Calculated properties

rev-vdW-DF2 predicts that transfer of NH₂ from adsorbed Hf(NH₂) to the Hf/N-terminated HfN(100) surface, leaving Hf* (remark: the program warned about an electronic state) has a transition-state Hf–N bond length for the bond being broken of 3.10 Å, a magnitude of the TS imaginary frequency with the slab atoms held fixed of 194 1/cm, a q_Bader(ads) at the TS of -0.34 e and a ZPE correction to Ea,fwd of -0.01 eV.